Simulation summary

1. ε-Ti2N (P42/mnm), neutral N interstitial, 24-atom cell: DFT (LDA) average DOS within approximately ±0.4 eV of the Fermi level 0.467 states/eV per atom
2. TaMo₃N₄ (No. 164), neutral Mo antisite on the Ta site, supercell of 32 atoms: DFT (PBE) average DOS within approximately ±0.4 eV of the Fermi level 0.405 states/eV per atom